Crystal & Method & Remark & Ir-I bond length to the leaving ligand in the reactant [Å] & Summed Wiberg-Mayer bond order to the departing ligand & Relaxed stretching force constant of the bond being broken [N/m] & Total Bader charge of the departing ligand in the reactant complex [e] & Electronic dissociation energy with fragments kept at their geometries in the reactant [kJ mol⁻¹] \\
\hline
gas-phase reaction IrI → Ir + I & PBE0-D3(BJ) & spin-orbit coupling is treated only roughly & 2.448 & 1.22 & 224 & -0.11 & 285 \\